DFT results

Calculations on Cr2O2BrF (#25) with r2SCAN+U+rVV10 yield a total magnetic moment per atom of 1.00 μ_B/atom.
With r²SCAN, we obtain for Al4HfSc3 (#51) a total magnetic moment per atom of 0.00 μ_B/atom.